Formula  Space group  System  Method  Remark  Result
HgCdMg2Se4  #121  gallium incorporated on the mercury sublattice (Ga(Hg)), 1 in 4  r2SCAN+rVV10  -  substitutional energy 0.15 eV
Zn5Pd4Hf  #123  (101) surface, 6.0 Å film  HSE  -  electron work function 4.18 eV
Ga4Sr3  #71  -  r²SCAN  -  enthalpy of formation -0.54 eV per atom
Zn4AgAu3  #166  (11-20) surface, 11.0 Å film  WC  doubtful  electronic density of states near the Fermi level (within about 0.2 eV) 0.324 states/eV per atom
La4Ba2As3N2  #139  -  GGA-PBEsol  -  min. optical phonon freq. at Γ (imag. as negative) 37.69 cm-1
Cr2Ta4C3  #156  hafnium incorporated on the tantalum sublattice (Hf(Ta)) (site 4 of 4), 1 in 16  WC  doubtful: it includes the strain energy of another functional's geometry  substitutional energy 0.18 eV
beta-lutetium pyrosilicate  -  sulfur incorporated on the oxygen sublattice (S(O)) (site 3 of 3), 1 in 28  vdW-DF-cx  doubtful: it includes the strain energy of another functional's geometry  substitutional energy 3.93 eV
Al4RhGe  #141  (110) surface, 6.3 Å film  GGA-PBEsol  -  electronic density of states near the Fermi level (within about 0.2 eV) 0.453 states/eV per atom
CeY3S6  P21/m  (010) surface, 3.9 Å film  GGA-PBEsol  -  largest on-site spin moment 0.908 Bohr magnetons
WTaGeSi3  #99  neutral silicon monovacancy (V(Si)) (next to 1 Ge, 4 Si, 1 Ta and 4 W), 24-atom cell  TM  -  electronic density of states near the Fermi level (within about 0.4 eV) 0.355 states/eV per atom
Pt5S2Se3Te5  #156  -  optB88-vdW  -  electronic density of states near the Fermi level (within about 0.4 eV) 0.345 states/eV per atom
SrYAu2Zn2  P-3m1  (11-20) surface, 4.5 Å film  HSEsol  -  electron work function 3.60 eV
Rb2TeSe2  #36  -  MACE-MPA-0+D3(BJ) (machine-learned potential)  without LO-TO splitting  maximum zone-center phonon frequency (no LO-TO splitting) 189 cm-1
V3Se3S  Cm  -  MACE-MPA-0 (machine-learned potential)  doubtful: it relaxed to a cell whose proportions differ from the given one's by over 8%  G_Hill 49.21 GPa; isotropic Young's modulus in the Voigt–Reuss–Hill (VRH) scheme 117.7 GPa; ω_max(Γ) of the simulation cell 334.2 cm-1; excess enthalpy over a mechanical mixture of C2/m V3Se4 and C2/m V3S4 -2.147 meV atom⁻¹; ν_VRH 0.195; longitudinal sound velocity vl (polycrystalline) 4.787 km s⁻¹
Cd4Mg2S4TeSe  #8  -  r2SCAN-L  -  enthalpy of formation -0.95 eV per atom
CrNbN  #129  (110) surface, 10.6 Å film  r²SCAN  -  mean nearest-neighbour distance 2.046 Å; film thickness (nucleus to nucleus) 8.916 Å; shortest interatomic distance 1.983 Å